* CdO2Sn (space group P-6m2, hexagonal): r2SCAN+rVV10 formation energy -1.17 eV per atom